Calculated properties

We ran binary-encounter-Bethe (BEB) theory on Hartree-Fock orbitals with an ωB97M-V threshold on gaseous GeCl3(OH) (name: trichloro(hydroxy)germane) (remark: not checked against measurements) and found that its total electron-impact ionization cross section at 12 eV is 0.00411 Å², its total electron-impact ionization cross section at 15 eV is 0.912 Å², its total electron-impact ionization cross section at 20 eV is 3.88 Å², its total electron-impact ionization cross section at 30 eV is 8.19 Å², its total electron-impact ionization cross section at 50 eV is 11.9 Å² and its total electron-impact ionization cross section at 70 eV is 12.8 Å².
When gaseous IrO2Cl (name: chlorodioxoiridium) is calculated with binary-encounter-Bethe (BEB) theory on Hartree-Fock orbitals with an ωB97M-V threshold (remark: not checked against measurements; its ionization threshold is unsure; Hartree-Fock's electronic state may differ from DFT's), the total electron-impact ionization cross section at 12 eV is 0.107 Å², the total electron-impact ionization cross section at 15 eV is 0.611 Å², the total electron-impact ionization cross section at 20 eV is 2.36 Å², the total electron-impact ionization cross section at 30 eV is 5.43 Å², the total electron-impact ionization cross section at 50 eV is 8.32 Å² and the total electron-impact ionization cross section at 70 eV is 9.22 Å².
We ran binary-encounter-Bethe (BEB) theory on Hartree-Fock orbitals with an ωB97M-V threshold on gaseous SnCl3(OEt) (name: trichloro(ethoxo)tin) (remark: not checked against measurements) and found that its total electron-impact ionization cross section at 12 eV is 0.250 Å², its total electron-impact ionization cross section at 15 eV is 1.66 Å², its total electron-impact ionization cross section at 20 eV is 5.94 Å², its total electron-impact ionization cross section at 30 eV is 12.1 Å², its total electron-impact ionization cross section at 50 eV is 17.4 Å² and its total electron-impact ionization cross section at 70 eV is 18.5 Å².
When gaseous AlHMe2 (name: hydridodimethylaluminium (DMAH)) is calculated with binary-encounter-Bethe (BEB) theory on Hartree-Fock orbitals with an ωB97M-V threshold (remark: not checked against measurements), the total electron-impact ionization cross section at 12 eV is 0.412 Å², the total electron-impact ionization cross section at 15 eV is 1.36 Å², the total electron-impact ionization cross section at 20 eV is 3.90 Å², the total electron-impact ionization cross section at 30 eV is 7.09 Å², the total electron-impact ionization cross section at 50 eV is 9.37 Å² and the total electron-impact ionization cross section at 70 eV is 9.64 Å².
We ran binary-encounter-Bethe (BEB) theory on Hartree-Fock orbitals with an ωB97M-V threshold on gaseous SeO2F (name: fluorodioxoselenium) (remark: not checked against measurements; its ionization threshold is unsure) and found that its total electron-impact ionization cross section at 12 eV is 0.00139 Å², its total electron-impact ionization cross section at 15 eV is 0.180 Å², its total electron-impact ionization cross section at 20 eV is 0.962 Å², its total electron-impact ionization cross section at 30 eV is 2.86 Å², its total electron-impact ionization cross section at 50 eV is 4.93 Å² and its total electron-impact ionization cross section at 70 eV is 5.75 Å².
When gaseous SbOCl3 (name: trichlorooxoantimony) is calculated with binary-encounter-Bethe (BEB) theory on Hartree-Fock orbitals with an ωB97M-V threshold (remark: not checked against measurements), the total electron-impact ionization cross section at 12 eV is 0.189 Å², the total electron-impact ionization cross section at 15 eV is 1.10 Å², the total electron-impact ionization cross section at 20 eV is 4.22 Å², the total electron-impact ionization cross section at 30 eV is 8.72 Å², the total electron-impact ionization cross section at 50 eV is 12.5 Å² and the total electron-impact ionization cross section at 70 eV is 13.4 Å².
We ran binary-encounter-Bethe (BEB) theory on Hartree-Fock orbitals with an ωB97M-V threshold on gaseous EtCOOH (name: propionic acid) (remark: not checked against measurements) and found that its total electron-impact ionization cross section at 12 eV is 0.101 Å², its total electron-impact ionization cross section at 15 eV is 0.545 Å², its total electron-impact ionization cross section at 20 eV is 2.24 Å², its total electron-impact ionization cross section at 30 eV is 5.41 Å², its total electron-impact ionization cross section at 50 eV is 8.50 Å² and its total electron-impact ionization cross section at 70 eV is 9.48 Å².
When gaseous PH(CF3) (name: hydrido(trifluoromethyl)phosphorus) is calculated with binary-encounter-Bethe (BEB) theory on Hartree-Fock orbitals with an ωB97M-V threshold (remark: not checked against measurements), the total electron-impact ionization cross section at 12 eV is 0.156 Å², the total electron-impact ionization cross section at 15 eV is 0.668 Å², the total electron-impact ionization cross section at 20 eV is 1.69 Å², the total electron-impact ionization cross section at 30 eV is 3.95 Å², the total electron-impact ionization cross section at 50 eV is 6.32 Å² and the total electron-impact ionization cross section at 70 eV is 7.18 Å².